Compound	Case	Method	Remark	Bond distance R(O–Hf) [Å]
HfO2 (amorphous, 6.7 surface OH per nm²)	surface O atom (bonded to 2 Hf; 1.0 Å below the adsorbate-free surface's top heavy atom) beside the adsorbed product of the step O-H* + O-Hf(NEtMe)3* → (O)2Hf(NEtMe)2* + HNEtMe (earlier: Hf(NEtMe)4 binds at O-H and loses NEtMe as HNEtMe), adsorbate coverage of 0.84 per nm²	r2SCAN+rVV10	one small patch, and a learned potential made the glass; the product may have lower forms	1.97